Calculated properties

We ran rSCAN on pyrite-type SiN2 and found that its volume is 7.3 Å^3/atom.
When ZrP2O6F2 (P-3m1, no. 164) is calculated with r2SCAN+D3(BJ)-ATM, the volume is 13.8 Å^3/atom.
When Pt2PdNi3 (P3m1) is calculated with PET-OMat-S (machine-learned potential), the volume is 13.4 Å^3/atom.
We ran r²SCAN on BiSnSr2O6 (Fm-3m, no. 225) and found that its volume is 14.9 Å^3/atom.
When Ag4PtCu4 (I4/mmm, no. 139) is calculated with MACE-MPA-0 (machine-learned potential), the volume is 15.2 Å^3/atom.
We ran PET-MAD-S 1.6 (machine-learned potential) on ZnBe3Te4 (P-43m, no. 215) and found that its volume is 24.1 Å^3/atom.
We ran r2SCAN+D3(BJ) on Bi2O2BrI (P4mm, no. 99) and found that its volume is 22.8 Å^3/atom.
We ran r2SCAN+rVV10 on GaBiO4 (Cmmm) and found that its volume is 11.8 Å^3/atom.
We ran r²SCAN on SnLaO (P4/nmm, no. 129) and found that its volume is 23.5 Å^3/atom.
When Ni4TiZrHfAs2P2 (Pm, no. 6) is calculated with SevenNet-0 (machine-learned potential), the volume is 15.0 Å^3/atom.
When KIBr2 (R-3m, no. 166) is calculated with HSE06, the volume is 50.1 Å^3/atom.
We ran PET-OMat-S (machine-learned potential) on AlMg4Ca5 (P4/mmm, no. 123) and found that its volume is 29.9 Å^3/atom.
We ran SevenNet-0 (machine-learned potential) on CuHg2GaTe3S (Cm) and found that its volume is 29.8 Å^3/atom.
When K4Au4SeS7 (Imm2) is calculated with PBEsol, the volume is 24.6 Å^3/atom.
When Hf2Y4As5P (Cm, no. 8) is calculated with PET-OMat-S (machine-learned potential), the volume is 22.5 Å^3/atom.
We ran r²SCAN on GaPTe2Se2 (P1) and found that its volume is 30.5 Å^3/atom.
When Ti3VO8 (Immm) is calculated with SevenNet-l3i5 (machine-learned potential), the volume is 10.6 Å^3/atom.
We ran PBEsol on In4AgCu3Te8 (R3m, no. 160) and found that its volume is 30.3 Å^3/atom.
We ran PET-MAD-S 1.6 (machine-learned potential) on Ru2ScZr2Mg (I4mm, no. 107) and found that its volume is 19.0 Å^3/atom.
When Fr6H2BrF3 (Cm, no. 8) is calculated with HSE06, the volume is 35.5 Å^3/atom.
We ran PET-OMat-S (machine-learned potential) on Ni4Pt2Co2Si3Ge (I4mm, no. 107) and found that its volume is 12.4 Å^3/atom.
We ran PET-OMAD-S (machine-learned potential) on TaZr2Ge2 (P4/mbm, no. 127) and found that its volume is 17.9 Å^3/atom.
When InSnRbCl6 (P312, no. 149) is calculated with r²SCAN, the volume is 33.9 Å^3/atom.
We ran PBEsol on orthorhombic NbCaO3 and found that its volume is 12.1 Å^3/atom.